Simulation summary

DFT-HSE06 predicts that a vanadium substitutional on Al in 2H-AlN (charge +1, spin 1/2, about Cs symmetry, nucleus: Al with 4 N at 1.88 to 1.93 Å, 3.13 Å from the atom with the most spin, mean of 2 alike) (remark: sensitive to the k-mesh; the isotropic part lacks core polarization) has a smallest-magnitude principal component of A(²⁷Al) of 8.20 MHz, an intermediate-magnitude principal component of A(²⁷Al) of 8.89 MHz and a largest-magnitude principal value of the ²⁷Al hyperfine tensor of 12.1 MHz.